Simulation summary

[HSE06 ΔSCF on r2SCAN+rVV10 geometries] HfO2(-111) (monoclinic, hydroxylated, 2.3 terminal OH nm⁻² + 2.3 bridging OH nm⁻²), surface Hf atom (bonded to 6 O, and to Cl of the adsorbate; 1.6 Å below the adsorbate-free surface's top heavy atom; one of 3 alike) beside intact adsorbed ZrCl4, surface coverage 0.76 nm⁻² (remark: its lab check passed, but had no case like this; at best metastable, as a reacted form is lower; a bond of the surface opens; less sure for a transition metal in a compound): binding energy offset of the hafnium 4f7/2 photoemission peak from the substrate's own peak = 0.21 eV
[HSE06 ΔSCF on r2SCAN+rVV10 geometries] p(2×2) asymmetric-dimer reconstruction of clean Ge(100), Hf atom (in Cl3Hf; bonded to 3 Cl, and to 2 Ge of the surface) of the adsorbed product of the step HfCl4 → HfCl3* + Cl*, surface coverage 0.78 nm⁻² (remark: not checked against measurements; the product may have lower forms; less sure, as electrons probably drifted into a level that the hole pulls down; less sure for a transition metal in a compound): ΔE_B(Hf 4f7/2) relative to Hf bound to 4 Cl in HfCl4(g) = -2.89 eV
[r2SCAN ΔSCF on r2SCAN+rVV10 geometries] β-Si3N4 (0001) with surface densities of 6.0 nm⁻² for NH2 and 6.0 nm⁻² for NH, Hf atom (in Br3Hf; bonded to 3 Br, and to 4 N of the surface) of the adsorbed product of the step N-H* + HfBr4 → N-HfBr3* + HBr, surface coverage 0.67 nm⁻² (remark: not checked against measurements; the product may have lower forms; less sure, as electrons probably drifted into a level that the hole pulls down; less sure for a transition metal in a compound): ΔE_B(Hf 4f7/2) relative to Hf bound to 4 Br in HfBr4(g) = -3.61 eV, final-state contribution to the Hf 4f7/2 core-level shift relative to Hf bonded to 4 Br in gas-phase HfBr4 = -1.15 eV
[RPBE ΔSCF on r2SCAN+rVV10 geometries] clean Ru(0001) surface, Hf atom (bonded to 4 I, and to 3 Ru of the surface) of intact adsorbed HfI4, surface coverage 0.99 nm⁻² (remark: not checked against measurements; partly dissociated, with a bond stretched by over 18%; less sure for a transition metal in a compound): Hf 4f7/2 chemical shift from hafnium bonded to 4 I in the free HfI4 molecule, vacuum-referenced by adding the adsorbate-free surface's work function = -3.02 eV
[HSE06 ΔSCF on r2SCAN+rVV10 geometries] GaAs(110) (clean surface), Hf atom (in C6H18HfN3; bonded to 3 N, and to 2 As of the surface) of the adsorbed product of the step Hf(NMe2)4 → Hf(NMe2)3* + NMe2*, surface coverage 0.74 nm⁻² (remark: not checked against measurements; the product may have lower forms; less sure, as electrons probably drifted into a level that the hole pulls down; less sure for a transition metal in a compound): XPS chemical shift of Hf 4f7/2 with respect to Hf bonded to 4 N in TDMAHf vapor = 0.67 eV
[HSE06 ΔSCF on r2SCAN+rVV10 geometries] amorphous SiO2 with 4.1 OH per nm², Hf atom (in C6H16HfN2; bonded to 2 N, and to 2 O of the surface) of the adsorbed product of the step O-H* + O-Hf(NEtMe)3* → (O)2Hf(NEtMe)2* + HNEtMe (earlier: Hf(NEtMe)4 binds at O-H and loses NEtMe as HNEtMe), coverage 0.69 per nm² (remark: not checked against measurements; one small patch, and a learned potential made the glass; the surface is metastable, as it has a lower form; the product may have lower forms; less sure for a transition metal in a compound): Hf 4f7/2 binding energy shift relative to Hf bonded to 4 N in gas-phase Hf(NEtMe)4 = 1.41 eV
[HSE06 ΔSCF on r2SCAN+rVV10 geometries] pristine rutile SnO2(110), Hf atom (in Cl3Hf; bonded to 3 Cl, and to 3 O of the surface) of the adsorbed product of the step HfCl4 → HfCl3* + Cl*, surface coverage 0.78 nm⁻² (remark: not checked against measurements; the product may have lower forms; less sure for a transition metal in a compound): ΔE_B(Hf 4f7/2) relative to Hf bound to 4 Cl in HfCl4(g) = -0.63 eV
[RPBE ΔSCF on r2SCAN+rVV10 geometries] clean Mo(110) surface, Hf atom (bonded to 3 N and 5 C) of intact adsorbed HfCp(NMe2)3, surface coverage 0.89 nm⁻² (remark: not checked against measurements; less sure for a transition metal in a compound): core-level Hf 4f7/2 binding-energy shift (relative to Hf bonded to 3 N and 5 C in gaseous HfCp(NMe2)3, after adding the adsorbate-free surface's work function) = -0.15 eV
[PBEsol ΔSCF on r2SCAN+rVV10 geometries] hydroxylated α-Al2O3(0001) surface with 15.3 bridging OH groups per nm², Hf atom (in C9H24HfN3; bonded to 3 N, and to 3 O of the surface) of the adsorbed product of the step O-H* + Hf(NEtMe)4 → O-Hf(NEtMe)3* + HNEtMe, surface coverage 0.73 nm⁻² (remark: not checked against measurements; the product may have lower forms; less sure for a transition metal in a compound): Hf 4f7/2 binding energy shift relative to Hf bonded to 4 N in gas-phase Hf(NEtMe)4 = -1.03 eV
[PBEsol ΔSCF on r2SCAN+rVV10 geometries] Si(111) slab with every first-layer Si singly terminated by H, Hf atom (in Cl3Hf; bonded to 3 Cl, and to Si of the surface) of the adsorbed product of the step Si-H* + HfCl4 → Si-HfCl3* + HCl, surface coverage 0.87 nm⁻² (remark: not checked against measurements; the product may have lower forms; less sure, as electrons probably drifted into a level that the hole pulls down; less sure for a transition metal in a compound): ΔE_B(Hf 4f7/2) relative to Hf bound to 4 Cl in HfCl4(g) = -2.44 eV
[PBEsol ΔSCF on r2SCAN+rVV10 geometries] O-terminated TiN(111) (1 ML of O on the sites of the next N layer, with H on one third of the O atoms), Hf atom (bonded to 4 F, and to O of the surface) of intact adsorbed HfF4, surface coverage 1.08 nm⁻² (remark: not checked against measurements; an idealized termination; less sure for a transition metal in a compound): Hf 4f7/2 chemical shift from hafnium bonded to 4 F in the free HfF4 molecule, vacuum-referenced by adding the adsorbate-free surface's work function = -4.09 eV
[PBEsol ΔSCF on r2SCAN+rVV10 geometries] clean Cu(111) surface, Hf atom (bonded to 4 Cl, and to 4 Cu of the surface) of intact adsorbed HfCl4, surface coverage 1.14 nm⁻² (remark: not checked against measurements; less sure for a transition metal in a compound): Hf 4f7/2 chemical shift from hafnium bonded to 4 Cl in the free HfCl4 molecule, vacuum-referenced by adding the adsorbate-free surface's work function = -3.22 eV